| Compound | Symmetry | System | Functional | Remark | Result |
|---|---|---|---|---|---|
| MgCd3Zn2S6 | P1 | neutral Cd vacancy (site 3 of 3), 24-atom cell | DFT (PBE) | - | mean outward shift of the defect site's first shell of neighbours -0.040 Å; largest shift of a host atom 0.152 Å |
| ordered PtS0.5Se1.5 | P3m1 | antimony incorporated on the selenium sublattice (Sb_{Se}) (site 3 of 3), Sb doping level: 3.7% | DFT (LDA) | doubtful: the average over energy may be far from the value at the Fermi level itself, and can even change the other way | density of states within about 0.4 eV of the Fermi level 0.244 states/eV per atom |
| WRuO4 | Cmmm | - | DFT (PBEsol) | without LO-TO splitting | highest zone-center phonon frequency 773 cm-1 |
| IrWO5 | Amm2 | neutral oxygen vacancy (V_{O}) (next to 2 Ir and 1 W), 28 atoms/cell | DFT (PBE) | - | density of states within about 0.4 eV of the Fermi level 0.306 states/eV per atom |
| CsFeS2 | Imm2 | - | DFT (r2SCAN) | - | largest spin moment on one atom 3.268 μB |
| chalcopyrite LiInSe2 | I-42d | (110) surface, 4.2 Å film | revTPSS | - | electron affinity 3.49 eV |
| PdNiAl3(11-20) surface | P3m1 | t_film = 6.1 Å | DFT (PBE) | - | density of states within about 0.2 eV of the Fermi level 0.435 states/eV per atom |
| WMoS3Te | P3m1 | N substituting for S (site 3 of 3), 1 in 12 | PET-OMat-S+D3(BJ) (machine-learned potential) | - | substitution energy 1.91 eV |
| Si3GeSn2(100) surface | Imm2 | H-terminated 4.1 Å slab | HSE06@PBE | - | computed band gap 2.11 eV |
| PbGeSi4 | P3m1 | neutral silicon vacancy (V_{Si}) (site 2 of 4), 24 atoms/cell | TPSS | - | density of states within about 0.4 eV of the Fermi level 0.225 states/eV per atom |
| CdPTe3 | R-3 | two-dimensional (2D) nanosheet, 1-layer-thick film | rev-vdW-DF2 | - | ionization energy 5.25 eV |
| 4H-CdI2 | P63mc | - | DFT (LDA) | - | mean electron effective mass 0.38 m_e |
| vanadium(IV) oxide (VO2) | - | film with its surfaces parallel to the (001) planes, thickness ~7 Å, Nb replacing the outermost V atoms | DFT (PBE) | - | density of states within about 0.2 eV of the Fermi level 0.496 states/eV per atom; spin polarisation near the Fermi level 96.92 %; largest spin moment on one atom 0.919 μB |
| FeCoPd | Imm2 | neutral palladium on the cobalt site (Pd_{Co}), 27 atoms/cell | DFT (PBEsol) | - | density of states within about 0.4 eV of the Fermi level 1.046 states/eV per atom; spin polarisation near the Fermi level -59.89 %; net spin moment of the cell 42.22 μB; largest spin moment on one atom 2.802 μB |
| B2NAs | C2/m | - | SevenNet-0 (machine-learned potential) | - | volume 11.7 Å³/atom |
| ordered Ge0.375Si0.625 | P3m1 | neutral germanium vacancy (V_{Ge}) (site 1 of 3), supercell of 32 atoms, under germanium-rich conditions | revTPSS | doubtful: it includes the strain energy of another functional's geometry | formation energy 3.08 eV |